When Ru5Ni3 [Cmmm] is calculated with SevenNet-0 (machine-learned potential), the volume per atom is 12.8 Å^3/atom.
We ran r2SCAN on BiAlPb2O6 [I4/m, #87] and found that its CBM effective mass is 0.81 m_e.
When Pb2SiC [R3m, #160] (under 0.5 GPa pressure) is calculated with r2SCAN, the average DOS within approximately ±0.2 eV of the Fermi level is 0.283 states/eV per atom.
We ran rVV10 on C4HN5 [P21/c, #14] (+2.4% (010) biaxial strain, out-of-plane dimension fixed) and found that its CBM effective mass is 2.90 m_e.